Computed values

Within DFT-LDA, an α-In2Se3-type monolayer of In2S3 (at +1% biaxial strain, in a form that is polar, but stacked as AbBaC, on the polar form's lattice) (remark: not checked against measurements) is found to have an energy measured from that of the polar configuration of 6.40 meV per 5-atom cell.
Within DFT-LDA, monolayer α-In2Se3 (at +2% biaxial strain, in a form with sixfold metals and the middle anion moved towards a lower metal, on the polar form's lattice) (remark: not checked against measurements) is found to have an energy measured from that of the polar configuration of 34.02 meV per 5-atom cell.